First-principles data

Sn3Pb3Si4Ge2 (Cm); HSE06; mixing energy relative to Sn3Si2Ge and Pb3Si2Ge in the Imm2 structure: 9.432 meV per atom